[r2SCAN] monoclinic VCuSi2 [C2, #5]: V/N = 12 Å³ per atom
[r2SCAN] monoclinic YTa3N6 [P21/c, #14]: density ρ = 9.72 g/cc, E_compound − E_competing phases = 11 meV per atom, cohesive energy = 7.10 eV per atom